At the revTPSS level, Ag3Sb (silver antimonide) (Pm-3m) shows a density of states N(E) averaged over approximately EF ± 0.2 eV of 0.285 states/eV per atom.